Computed values

hexagonal Cd<sub>3</sub>In<sub>2</sub>Ge<sub>3</sub>C<sub>2</sub> (P-6m2), at 3 gigapascals by r2SCAN → volume 20 Å³/atom
orthorhombic RhIrO<sub>4</sub> (rhodium iridium oxide) (Cmmm) by r2SCAN → density of states within about 0.2 eV of the Fermi level 0.531 states/eV per atom